Calculations on monoclinic GeSi2O6 in C2/c with r2SCAN with HSE06 band edges (remark: only lower bounds) yield a p-type pinning level above the valence band edge of 0.75 eV and an E_C − E_F at the n-type dopability limit of 0.37 eV.
Calculations on tetragonal MgSnP2 in I-42d with r2SCAN with HSE06 band edges yield a p-type pinning level above the valence band edge of 0.63 eV and an E_C − E_F at the n-type dopability limit of 0.15 eV.
With r2SCAN with HSE06 band edges, we obtain for orthorhombic Cs(NH3)NH2 in Pnma (remark: only lower bounds) a p-type pinning level above the valence band edge of 2.06 eV and an E_C − E_F at the n-type dopability limit of 0.40 eV.
Calculations on triclinic Bi4O7 in P-1 with r2SCAN with HSE06 band edges yield a p-type pinning level above the valence band edge of 0.66 eV.
With r2SCAN with HSE06 band edges, we obtain for orthorhombic Pb3ZrTi2O9 in Pmm2 (remark: only lower bounds) a p-type pinning level above the valence band edge of 0.72 eV and an E_C − E_F at the n-type dopability limit of 0.98 eV.
Calculations on rhombohedral RbSmO2 in R-3m with r2SCAN with HSE06 band edges yield a p-type pinning level above the valence band edge of 0.53 eV and an E_C − E_F at the n-type dopability limit of 0.88 eV.
Calculations on orthorhombic CsOH·2H2O in Pca2_1 with r2SCAN with HSE06 band edges (remark: only lower bounds) yield a p-type pinning level above the valence band edge of 2.49 eV and an E_C − E_F at the n-type dopability limit of 2.31 eV.
Calculations on orthorhombic Cd2GeP4 in Pnma with r2SCAN with HSE06 band edges yield a p-type pinning level above the valence band edge of -0.37 eV and an E_C − E_F at the n-type dopability limit of 0.14 eV.
Calculations on cubic ordered InAs0.75P0.25 in P-43m with r2SCAN+rVV10 with HSE06 band edges yield a p-type pinning level above the valence band edge of -0.54 eV and an E_C − E_F at the n-type dopability limit of -1.12 eV.
Calculations on Ca3SeS2 in P-3m1 with r2SCAN with HSE06 band edges yield a p-type pinning level above the valence band edge of -0.37 eV and an E_C − E_F at the n-type dopability limit of -1.27 eV.
With r2SCAN with HSE06 band edges, we obtain for CsBiF6 in R-3 (remark: only lower bounds) a p-type pinning level above the valence band edge of 0.98 eV.
Calculations on tetragonal ordered BeTe0.75Se0.25 in P-4m2 with r2SCAN with HSE06 band edges yield a p-type pinning level above the valence band edge of -0.72 eV and an E_C − E_F at the n-type dopability limit of 0.57 eV.
Calculations on LiNbO3-type zinc metatitanate in R3c with r2SCAN with HSE06 band edges yield a p-type pinning level above the valence band edge of 2.05 eV and an E_C − E_F at the n-type dopability limit of 0.91 eV.
Calculations on stibnite antimony trisulfide in Pnma with r2SCAN+rVV10 with HSE06 band edges yield a p-type pinning level above the valence band edge of 0.28 eV and an E_C − E_F at the n-type dopability limit of 0.51 eV.
Calculations on tetragonal BeCdGe2P4 in I-4 with r2SCAN with HSE06 band edges yield a p-type pinning level above the valence band edge of 0.27 eV and an E_C − E_F at the n-type dopability limit of 0.16 eV.
With r2SCAN with HSE06 band edges, we obtain for delafossite CuAlO2 in R-3m (remark: only lower bounds) a p-type pinning level above the valence band edge of -1.52 eV and an E_C − E_F at the n-type dopability limit of 1.30 eV.
Calculations on double perovskite barium indium tantalate with r2SCAN with HSE06 band edges yield a p-type pinning level above the valence band edge of 1.25 eV and an E_C − E_F at the n-type dopability limit of 1.81 eV.
Calculations on tetragonal PdB2O4 in I-42d with r2SCAN with HSE06 band edges yield a p-type pinning level above the valence band edge of -0.24 eV.
With r2SCAN+rVV10 with HSE06 band edges, we obtain for orthorhombic CaAg2SiSe4 in I222 a p-type pinning level above the valence band edge of -0.95 eV and an E_C − E_F at the n-type dopability limit of 1.24 eV.
With r2SCAN with HSE06 band edges, we obtain for α-Al4SiC4 a p-type pinning level above the valence band edge of 1.20 eV and an E_C − E_F at the n-type dopability limit of 0.80 eV.
With r2SCAN+rVV10 with HSE06 band edges, we obtain for orthorhombic Ag2SnSe2S in Cmc2_1 a p-type pinning level above the valence band edge of -0.06 eV.
Calculations on tetragonal Ca2Sb in I4/mmm with r2SCAN+rVV10 with HSE06 band edges yield a p-type pinning level above the valence band edge of -0.56 eV and an E_C − E_F at the n-type dopability limit of -0.65 eV.
With r2SCAN with HSE06 band edges, we obtain for cubic Ba2PtZrO6 in Fm-3m (remark: only lower bounds) a p-type pinning level above the valence band edge of -0.33 eV and an E_C − E_F at the n-type dopability limit of 1.02 eV.
With r2SCAN with HSE06 band edges, we obtain for powellite (calcium molybdate) (remark: only lower bounds) a p-type pinning level above the valence band edge of 1.24 eV and an E_C − E_F at the n-type dopability limit of -0.37 eV.